reconstructed, initially unterminated m-HfO2(001) with 2 Cl substituting for each O (0.9 per nm²), recoil ejection of Cl from the surface, Cl recoil perpendicular to and away from the surface, outermost site, 1 Cl–Hf surface bond, cell area 1.06 nm², 0 K
functional: r2SCAN
length of its Cl-Hf bond to the surface (before the kick): 2.38 Å
Bader charge of the kicked Cl (before the kick): -0.65 e
mean Bader charge of the Hf bonded to it (before the kick): 2.50 e